Ti3Cu2Ga (P4/mmm, #123), (110) face, 7.9-Å-thick slab
functional: DFT-LDA
remark: doubtful: it includes the strain energy of another functional's geometry
surface energy: 2.0 J/m²

CaSc4Zn5 (P4/mmm, #123), (110) face, 9.5-Å-thick slab
functional: r²SCAN
surface energy: 1.2 J/m²